According to hybrid DFT (HSE06), MgHf₂N in R3m has a computed band gap of 0.00 eV.
At the SCAN level, GaAlNSb in Pmc2₁ (remark: doubtful: it includes the strain energy of another functional's geometry) shows a ΔHf of -0.29 eV per atom.
At the v2-sregTM level, Zn₂Pb₂SSe₂Te in Amm2 (remark: doubtful) shows a hole effective mass (harmonic mean over directions) of 0.492 m₀.
According to MACE-MPA-0 (machine-learned potential), Au₃Cu₇ in C2/m (uniaxially strained by -1.2% along [100]) has an atomic volume of 13.9 Å^3/atom.
At the DFT (r2SCAN) level, Sn3Si4C2Ge5 in R3m shows an atomic volume of 20.8 Å^3/atom.
At the DFT (r2SCAN) level, Hg₃Ga₂O₆ in R3̄c shows a hole effective mass (harmonic mean over directions) of 2.425 m₀.
At the PBEsol+DMFT level, Mn2AlB2 MAB phase in Cmmm shows a largest persistent d-electron local moment in the paramagnet of 0.451 μ_B, a largest instantaneous d-shell moment m_inst of 1.857 μ_B and a quasi-particle mass in units of the bare band mass of 1.607.
At the MACE-MPA-0 (machine-learned potential) level, ordered V₃Te₀.₅Se₀.₅ in P3̄ shows a ΔHf of -0.11 eV per atom.
When FeCo2Ga (L2_1, Fm-3m) at ambient pressure is measured, a = 5.737 Å. At the DFT (r2SCAN) level, Heusler FeCo₂Ga (external pressure of 6 GPa) shows an a-axis length of 5.618 Å, a volumetric mass density of 9.118 g/cm^3 and an avg. NN distance rNN of 2.433 Å.
At the DFT-PBEsol level, TiAl₃Cu₁₂ in Fmm2 (uniaxially strained by +1% along [100]) shows an atomic volume of 12.1 Å^3/atom.
According to r²SCAN+SOC, Ag4Au5Zn in P2/m (+0.5% uniaxial strain along [100]) has a density of states within about 0.2 eV of the Fermi energy of 0.268 states/eV per atom.
At the PET-OMat-S (machine-learned potential) level, Sc₃AgZn₂ in P3̄m1 shows a softest optical mode frequency at q = 0 (negative if unstable) of 77.55 cm^-1.